Calculated properties

formula; system; theory; remark; smallest-magnitude principal value of the ⁷³Ge hyperfine tensor [MHz]; intermediate-magnitude principal value of the ⁷³Ge hyperfine tensor [MHz]; principal component of A(⁷³Ge) with the largest absolute value [MHz]
Ge-I; defect pair of Ga at a substitutional site and N at a substitutional site, at the measured lattice, charge -1, spin 1/2, about C3v symmetry, nucleus: Ge with 4 Ge at 2.45 to 2.46 Å, 9.67 Å from the atom with the most spin, mean of 3 alike; DFT-HSE06; "the cell is far too small for this state; sensitive to the k-mesh; rough, as it's sensitive to the k-mesh; the isotropic part lacks core polarization"; -6.08; -6.08; -6.52
argutite (GeO2); Ru at the Ge position, charge 0, spin 1, about D2h symmetry, nucleus: Ge with 6 O at 1.88 to 1.91 Å, 3.44 Å from the atom with the most spin, mean of 4 alike; DFT-HSE06; the isotropic part lacks core polarization; 0.94; 1.03; 1.09